Simulation summary

formula  case  theory  remark  result
bond scission in Mo(C6H6)(NH2)* to give Mo(NH2)* and C6H6* on a β-Mo2N(001) slab terminated by Mo and N atoms  -  harmonic transition-state theory on r2SCAN+rVV10//rev-vdW-DF2  the same calculation in rev-vdW-DF2 missed its lab check on barriers; DFT didn't follow the whole path  log10 of the forward rate coefficient in s⁻¹ at 200 °C 3.6; log10 of the forward rate coefficient in s⁻¹ at 300 °C 5.2; log10 of the forward rate coefficient in s⁻¹ at 400 °C 6.4; log10 of the reverse rate coefficient in s⁻¹ per surface site at 300 °C, for unit coverages of the reacting species 1.4
dissociation of adsorbed BH2Cl into adsorbed BHCl and H on W(110)  -  harmonic transition-state theory on optB88-vdW//rev-vdW-DF2  the same calculation in rev-vdW-DF2 missed its lab check on barriers  log10 of the forward rate coefficient in s⁻¹ at 200 °C 9.4; log10 of the forward rate coefficient in s⁻¹ at 300 °C 10.2; log10 of the forward rate coefficient in s⁻¹ at 400 °C 10.8; log10 of the reverse rate coefficient in s⁻¹ per surface site at 300 °C, for unit coverages of the reacting species 8.4; log₁₀ of the surface reaction probability per collision from the gas phase at 300 °C 0.0
detachment of a C atom from a C6* chain to give CCCCC* + C* on CoSi2(111) with Si termination  chain-C6: a chain of bare carbon atoms  harmonic transition-state theory on RPBE//rev-vdW-DF2  the surface itself rearranges  log10 of the forward rate coefficient in s⁻¹ at 200 °C 0.0; log10 of the forward rate coefficient in s⁻¹ at 300 °C 2.3; log10 of the forward rate coefficient in s⁻¹ at 400 °C 4.0
splitting of surface-bound Si2H6 into 2 surface-bound SiH3 fragments on silicon-terminated Mo3Si(110)  -  harmonic transition-state theory on optB88-vdW//rev-vdW-DF2  the same calculation in rev-vdW-DF2 missed its lab check on barriers; an adsorbate has partly split; an earlier saddle may be higher  log10 of the forward rate coefficient in s⁻¹ at 200 °C 11.5; log10 of the forward rate coefficient in s⁻¹ at 300 °C 11.7; log10 of the forward rate coefficient in s⁻¹ at 400 °C 11.9
fragmentation of adsorbed SiH3SiH2SiH2 into SiH2SiH2 and SiH3 adspecies on Si-terminated t-MoSi2(112)  -  harmonic transition-state theory on RPBE//rev-vdW-DF2  -  log10 of the forward rate coefficient in s⁻¹ at 200 °C 2.4; log10 of the forward rate coefficient in s⁻¹ at 300 °C 4.1; log10 of the forward rate coefficient in s⁻¹ at 400 °C 5.2; log10 of the reverse rate coefficient in s⁻¹ per surface site at 300 °C, for unit coverages of the reacting species -3.9
reaction Ru(chd)(CO)3* → Ru(cyclo[CH2CHCHCHCHCH])(CO)3* + H* on Ru(0001) precovered with 7.5 H per nm²  1.59 nm² cell, chd: 1,3-cyclohexadiene  harmonic transition-state theory on rev-vdW-DF2  this method missed its lab check on clean surfaces' barriers; may be too fast, as any rise to the separated fragments isn't counted  log10 of the forward rate coefficient in s⁻¹ at 200 °C 9.6; log10 of the forward rate coefficient in s⁻¹ at 300 °C 10.5; log10 of the forward rate coefficient in s⁻¹ at 400 °C 11.1; common logarithm of the reaction probability per surface collision from the gas phase at 300 °C, layer blocking not included 0.0
fragmentation of cyclo[C(CH2CH3)(SiH2)CHCHCHCH] into ethylcyclopentadienyl and SiH2 (all species adsorbed) on the (011) plane of IrSi (Si termination, axes ordered b < a < c)  -  harmonic transition-state theory on rev-vdW-DF2  this method missed its lab check on barriers  log10 of the forward rate coefficient in s⁻¹ at 200 °C 2.8; log10 of the forward rate coefficient in s⁻¹ at 300 °C 4.7; log10 of the forward rate coefficient in s⁻¹ at 400 °C 6.1; log10 of the reverse rate coefficient in s⁻¹ per surface site at 300 °C, for unit coverages of the reacting species 4.4
reaction Ti(CH3CH(CH3)O)4(NH)* → Ti(CH3CH(CH3)OH)(CH3CH(CH3)O)3N* on N/Ti-terminated TiN(100)  -  harmonic transition-state theory on r2SCAN+rVV10//rev-vdW-DF2  the same calculation in rev-vdW-DF2 missed its lab check on barriers  log10 of the forward rate coefficient in s⁻¹ at 200 °C -2.4; log10 of the forward rate coefficient in s⁻¹ at 300 °C 0.2; log10 of the forward rate coefficient in s⁻¹ at 400 °C 2.0; log10 of the reverse rate coefficient in s⁻¹ at 300 °C 12.1
the reaction CH3CH2CH* → CH3CH2C* + H* on Ni(111)  -  harmonic transition-state theory on optB88-vdW//rev-vdW-DF2  the same calculation in rev-vdW-DF2 missed its lab check on barriers; the saddle is mainly another motion than the bond's breaking  log10 of the forward rate coefficient in s⁻¹ at 200 °C 11.7; log10 of the forward rate coefficient in s⁻¹ at 300 °C 11.9; log10 of the forward rate coefficient in s⁻¹ at 400 °C 12.1; log10 of the reverse rate coefficient in s⁻¹ per surface site at 300 °C, for unit coverages of the reacting species 6.1
bond scission of adsorbed AlH(CH3)2Br that gives AlH(CH3)Br* and CH3* on the Al-terminated (110) surface of Al3Ta  -  harmonic transition-state theory on RPBE//rev-vdW-DF2  the barrier may be too low, as DFT didn't follow the whole path  log10 of the forward rate coefficient in s⁻¹ at 200 °C 2.5; log10 of the forward rate coefficient in s⁻¹ at 300 °C 4.0; log10 of the forward rate coefficient in s⁻¹ at 400 °C 5.1; log10 of the reverse rate coefficient in s⁻¹ per surface site at 300 °C, for unit coverages of the reacting species 1.7
reaction AlI* → Al* + I* on Al/Ni-terminated NiAl(110) precovered with 3.2 I per nm²  0.94 nm² cell  harmonic transition-state theory on RPBE//rev-vdW-DF2  the barrier may be too high, as the path starts above the reactants' lowest state; an earlier saddle may be higher  log10 of the forward rate coefficient in s⁻¹ at 200 °C -6.4; log10 of the forward rate coefficient in s⁻¹ at 300 °C -3.0; log10 of the forward rate coefficient in s⁻¹ at 400 °C -0.6; log10 of the reverse rate coefficient in s⁻¹ per surface site at 300 °C, for unit coverages of the reacting species 5.1
CH3CH* → CH2CH* + H* on Si-terminated TiSi(210) (b < c < a)  -  harmonic transition-state theory on RPBE//rev-vdW-DF2  -  log10 of the forward rate coefficient in s⁻¹ at 200 °C 7.1; log10 of the forward rate coefficient in s⁻¹ at 300 °C 8.1; log10 of the forward rate coefficient in s⁻¹ at 400 °C 8.9; log10 of the reverse rate coefficient in s⁻¹ per surface site at 300 °C, for unit coverages of the reacting species 11.4
the reaction W(C6H6)2* → W(cyclo[CCHCHCHCHCH])(C6H6)* + H* on Si-terminated tetragonal WSi2(112)  -  harmonic transition-state theory on optB88-vdW//rev-vdW-DF2  the same calculation in rev-vdW-DF2 missed its lab check on barriers; the barrier may be too low, as DFT didn't follow the whole path; the barrier may be far too high, as the path may not begin at the reactant's lowest pose; no saddle, as the path falls straight to the products  log10 of the forward rate coefficient in s⁻¹ at 200 °C 9.0; log10 of the forward rate coefficient in s⁻¹ at 300 °C 9.6; log10 of the forward rate coefficient in s⁻¹ at 400 °C 10.1; log10 of the reverse rate coefficient in s⁻¹ per surface site at 300 °C, for unit coverages of the reacting species -11.4; log₁₀ of the surface reaction probability per collision from the gas phase at 300 °C 0.0
reaction SiOC(CH3)(CHC(CH3)(O))* → acac* + Si* on Ru/Si-terminated CsCl-type RuSi(110)  acac: acetylacetonate  harmonic transition-state theory on optB88-vdW//rev-vdW-DF2  the same calculation in rev-vdW-DF2 missed its lab check on barriers  log10 of the forward rate coefficient in s⁻¹ at 200 °C 4.7; log10 of the forward rate coefficient in s⁻¹ at 300 °C 6.0; log10 of the forward rate coefficient in s⁻¹ at 400 °C 7.0; log10 of the reverse rate coefficient in s⁻¹ per surface site at 300 °C, for unit coverages of the reacting species 10.4
surface reaction CH3NH2_ads → CH3_ads + NH2_ads over Ir(111)  -  harmonic transition-state theory on rev-vdW-DF2  this method missed its lab check on barriers; a stray imaginary mode, so a lower structure may lie near  log10 of the forward rate coefficient in s⁻¹ at 200 °C -12.1; log10 of the forward rate coefficient in s⁻¹ at 300 °C -7.6; log10 of the forward rate coefficient in s⁻¹ at 400 °C -4.4; log10 of the reverse rate coefficient in s⁻¹ per surface site at 300 °C, for unit coverages of the reacting species -6.9; log₁₀ of the surface reaction probability per collision from the gas phase at 300 °C -11.9
H transfer from adsorbed SiH4 to the surface, leaving adsorbed SiH3, on Si-terminated C54-TiSi2(111) already bearing 3.7 N(CH3)2 per square nanometer  1.36 nm² cell  harmonic transition-state theory on r2SCAN+rVV10//rev-vdW-DF2  the same calculation in rev-vdW-DF2 missed its lab check on clean surfaces' barriers; an adsorbed state may be short-lived; it may split as it lands; the barrier may be far too high, as the top wasn't joined to the reactant; no saddle, as the path falls straight to the products  log10 of the forward rate coefficient in s⁻¹ at 200 °C 6.2; log10 of the forward rate coefficient in s⁻¹ at 300 °C 6.9; log10 of the forward rate coefficient in s⁻¹ at 400 °C 7.4
the reaction TiHF3* → TiF3* + H* on Al-terminated γ-TiAl(110)  -  harmonic transition-state theory on rev-vdW-DF2  this method missed its lab check on barriers; the saddle is mainly another motion than the bond's breaking  log10 of the forward rate coefficient in s⁻¹ at 200 °C 8.2; log10 of the forward rate coefficient in s⁻¹ at 300 °C 9.1; log10 of the forward rate coefficient in s⁻¹ at 400 °C 9.8; log10 of the reverse rate coefficient in s⁻¹ per surface site at 300 °C, for unit coverages of the reacting species 9.3
reaction CCCC* → 2 C2* on Ni-terminated δ-Ni2Si(100) (axes b < a < c)  -  harmonic transition-state theory on optB88-vdW//rev-vdW-DF2  the same calculation in rev-vdW-DF2 missed its lab check on barriers  log10 of the forward rate coefficient in s⁻¹ at 200 °C 0.8; log10 of the forward rate coefficient in s⁻¹ at 300 °C 2.8; log10 of the forward rate coefficient in s⁻¹ at 400 °C 4.2; log10 of the reverse rate coefficient in s⁻¹ per surface site at 300 °C, for unit coverages of the reacting species 2.3
reaction Rh(acac)(cod)* → Rh(cod)* + acac* on Rh(111) precovered with 5.1 H per nm²  1.57 nm² cell, acac: acetylacetonate, cod: 1,5-cyclooctadiene  harmonic transition-state theory on r2SCAN+rVV10//rev-vdW-DF2  the same calculation in rev-vdW-DF2 missed its lab check on clean surfaces' barriers; DFT didn't follow the whole path; an earlier saddle may be higher; the slab's lower magnetic state isn't used; may be too fast, as any rise to the separated fragments isn't counted  log10 of the forward rate coefficient in s⁻¹ at 200 °C 9.2; log10 of the forward rate coefficient in s⁻¹ at 300 °C 10.0; log10 of the forward rate coefficient in s⁻¹ at 400 °C 10.5; common logarithm of the reaction probability per surface collision from the gas phase at 300 °C, layer blocking not included 0.0
cyclo[C(CH2)CHCHCHCH]* → cyclo[C(CH2)CCHCHCH]* + H* on Al/Sc-terminated Al3Sc(111)  -  harmonic transition-state theory on r2SCAN+rVV10//rev-vdW-DF2  the same calculation in rev-vdW-DF2 missed its lab check on barriers  log10 of the forward rate coefficient in s⁻¹ at 200 °C -1.3; log10 of the forward rate coefficient in s⁻¹ at 300 °C 1.2; log10 of the forward rate coefficient in s⁻¹ at 400 °C 3.0; log10 of the reverse rate coefficient in s⁻¹ per surface site at 300 °C, for unit coverages of the reacting species 0.5; log₁₀ of the surface reaction probability per collision from the gas phase at 300 °C 0.0
surface reaction SiF(CH3)2_ads → SiFCH3_ads + CH3_ads over Mo(110)  -  harmonic transition-state theory on RPBE//rev-vdW-DF2  -  log10 of the forward rate coefficient in s⁻¹ at 200 °C 6.7; log10 of the forward rate coefficient in s⁻¹ at 300 °C 7.8; log10 of the forward rate coefficient in s⁻¹ at 400 °C 8.5; log10 of the reverse rate coefficient in s⁻¹ per surface site at 300 °C, for unit coverages of the reacting species 6.2
H loss from cyclo[CH2CH2CH2CH2CH2]* to the surface, giving cyclo[CH2CH2CH2CH2CH]* + H*, on Co(0001)  -  harmonic transition-state theory on optB88-vdW//rev-vdW-DF2  the same calculation in rev-vdW-DF2 missed its lab check on barriers  log10 of the forward rate coefficient in s⁻¹ at 200 °C 3.6; log10 of the forward rate coefficient in s⁻¹ at 300 °C 5.1; log10 of the forward rate coefficient in s⁻¹ at 400 °C 6.2; log10 of the reverse rate coefficient in s⁻¹ per surface site at 300 °C, for unit coverages of the reacting species 7.5; log₁₀ of the surface reaction probability per collision from the gas phase at 300 °C -5.4
reaction Ni(tmeda)Cl2* + SiI3* → Ni(tmeda)Cl* + SiClI3* on Ni/Si-terminated NiSi(111)  tmeda: tetramethylethylenediamine  harmonic transition-state theory on RPBE//rev-vdW-DF2  the path may rise further; only an estimate, as no saddle converged  log10(kf/s⁻¹) at 200 °C, per site at unit coverages 3.6; log10(kf/s⁻¹) at 300 °C, per site at unit coverages 5.0; log10(kf/s⁻¹) at 400 °C, per site at unit coverages 6.0; log10 of the reverse rate coefficient in s⁻¹ per surface site at 300 °C, for unit coverages of the reacting species 3.5
CH2C(CH2)N_ads → CH2C(CH)N_ads + H_ads on aluminum-terminated theta-phase CuAl2(001)  -  harmonic transition-state theory on RPBE//rev-vdW-DF2  the surface itself rearranges  log10 of the forward rate coefficient in s⁻¹ at 200 °C -7.2; log10 of the forward rate coefficient in s⁻¹ at 300 °C -3.6; log10 of the forward rate coefficient in s⁻¹ at 400 °C -1.1; log10 of the reverse rate coefficient in s⁻¹ per surface site at 300 °C, for unit coverages of the reacting species 4.3